First-principles data

| Compound | Symmetry | Case | Functional | Remark | Result |
|---|---|---|---|---|---|
| rhombohedral Bi2Se3 | R-3m, no. 166 | bismuth-site tin, atoms exchanged with reservoirs of the pure elements | rev-vdW-DF2 with HSE06 band edges | not checked against measurements | defect formation energy at mid-gap 0.23 eV; q minimizing the formation energy E_f(q) at E_F = E_g/2 above the VBM 1 e |
| SiOₓ glass (x = 1.5, simulated as Si44O66) | - | reaction Si-O + HCl → Si-Cl + H-O of one molecule with one Si-O bond, one bond chosen for product stability, 1.63 Å long, coordination 4 O at the attacked Si and 2 Si at the leaving O, angle at that O 153° | rev-vdW-DF2 on r2SCAN+rVV10 geometries | not checked against measurements; the glass is a bond-switching model | encounter complex energy relative to the infinitely separated molecule and glass -0.02 eV |
| the reaction Mo(PF3)6* → Mo(PF3)5* + PF3* on Mo(110) precovered with 6.8 O per nm² | - | 1.75 nm² cell | r2SCAN+rVV10//rev-vdW-DF2 | the same calculation in rev-vdW-DF2 missed its lab check on clean surfaces' barriers | transition-state energy relative to the adsorbed reactant 1.53 eV; E_TS − E(gas-phase reactant) 0.66 eV |
| SiH3SiH2 adsorbed on Si-terminated tetragonal MoSi2(112) precovered with 6.5 Br per nm² | - | 1.24 nm² cell | r2SCAN+rVV10//rev-vdW-DF2 | the same calculation in rev-vdW-DF2 missed its lab check on clean surfaces; the surface itself rearranges; the layer rearranges into a higher form than its reference, and a lower one may exist; the layer has a lower arrangement that the search missed | formation energy relative to SiH4(g) and H2(g) -0.14 eV; ΔE_ads relative to the clean surface (positive = weaker adsorption) 0.82 eV |
| amorphous mixed oxide of indium, gallium and zinc in the atomic proportions 1:3:2 | - | O vacancy with one H 2.4 Å away (charge 0; as H on metal; the missing O was bonded to 2 In, 1 Ga and 1 Zn; the metals nearest to the vacant site are In at 2.0 Å, In at 2.1 Å, Ga at 2.2 Å, Zn at 2.5 Å and Zn at 3.6 Å) | HSE06 on r2SCAN geometries | not checked against measurements; a learned potential made the glass; this form is never the stable one in HSE06 | rms EPR linewidth ΔB_rms (whole pattern, In, Ga and H hyperfine structure) 485.0 mT; residual In, Ga and H hyperfine-induced ESR width without the dominant nucleus (SD of the full spectrum about its centre) 79.1 mT; normalized participation ratio of the spin density (~170-atom cell) 0.033 |
| Nb4N3 | I4/mmm, no. 139 | nitrogen-site silver, lowest of the nonequivalent sites, elemental-reference or zero-vacancy-energy bounds for the rich limits, equilibrium with other compounds disregarded | RPBE on r2SCAN geometries | not checked against measurements | Ag impurity formation energy in the Nb-rich limit, referenced to bulk Ag 5.97 eV; Ag impurity formation energy in the N-rich limit, referenced to bulk Ag 7.80 eV |
| Ga2O3 with an amorphous structure | - | O atom (bonded to 3 Ga; 3.74 Å from the defect) at interstitial H (charge +1; as a hydroxyl; nearest metals Ga at 2.4 Å, Ga at 2.5 Å, Ga at 2.7 Å, Ga at 3.0 Å and Ga at 3.5 Å) | r²SCAN | such values missed their lab check; a learned potential made the glass; includes a lasting rearrangement of the glass | ¹⁷O quadrupolar coupling constant C_Q 2.74 MHz; quadrupolar asymmetry 0.43 |
| a 4-atom Fe cluster on Ti(0001) | - | lowest form found, unreacted with the surface | GGA-PBEsol | the same calculation in r2SCAN+rVV10 missed its lab check; includes a change of the slab's own moment; rests on an intact structure that is metastable against reacting with the surface; the program warned about an electronic state; the slab's magnetism may be an artefact; its magnetic state differs between methods | binding energy of one atom to the rest of the adsorbed cluster, relative to an isolated adatom (positive if bound) 0.17 eV |
| Hf0.5Zr0.5O2(001) thin-film capacitor (polar Pca2_1 phase) with NbN(001) electrodes at zero bias (short circuit) | - | film thickness 8 cation planes, ordered cation arrangement, misfit strain taken up by rock-salt NbN, sharp interfaces, no domain walls, P measured from cubic fluorite | RPBE on r2SCAN+rVV10 geometries | the same calculation in HSE06 missed its lab check; the electrode is strained by up to 6.6%; the film became distorted at an interface | electron SBH at the interface on the tail side of the polarization vector 2.11 eV; φ_Bn at the interface where P points from the film into the electrode 1.00 eV; hole barrier height for polarization directed away from the interface 2.04 eV |
| fluorinated monoclinic HfO2(-111), with 18.3 F per nm² | - | surface Hf atom (bonded to 3 O and 3 F, and to Cl of the adsorbate; 2.1 Å below the adsorbate-free surface's top heavy atom) beside intact adsorbed TiCl4, coverage 0.76 per nm² | r2SCAN+rVV10 | the surface is metastable, as it has a lower form; partly dissociated, with a bond stretched by over 18%; a bond of the surface opens | length of the shortest hafnium–oxygen bond 1.96 Å; length of the longest hafnium–oxygen bond 2.15 Å; length of the shortest hafnium–fluorine bond 2.07 Å; length of the longest hafnium–fluorine bond 2.24 Å; Hf–Cl bond length to the adsorbate 2.46 Å |
| amorphous Ga-Zn oxide (Ga:Zn = 2:1) | - | O atom (bonded to 3 Ga; 3.09 Å from the defect) at interstitial H (charge +1; as a hydroxyl; nearest metals Ga at 2.3 Å, Zn at 2.5 Å, Zn at 2.5 Å, Ga at 2.9 Å and Ga at 3.1 Å) | r²SCAN | not checked against measurements; a learned potential made the glass; without the cell's charged background, about 0.2 eV higher per unit of positive charge; with the core hole its sign may differ | initial-state O 1s core-level binding energy shift relative to the O average in the defect-free film 0.65 eV; initial-state ΔBE(O 1s) vs. the same atom without the defect 0.06 eV |
| monoclinic ZrO2 | P21/c, no. 14 | gallium–chlorine complex (Ga_Zr–Cl_O), most stable configuration of each charge state | r²SCAN | not checked against measurements | relaxation volume in charge state 0 6.7 Å³; rate of change of formation energy with (001) in-plane biaxial tensile strain at charge 0 -32 meV/%; formation energy change per unit tensile strain under [100] uniaxial stress, defect charge 0 -29 meV/% |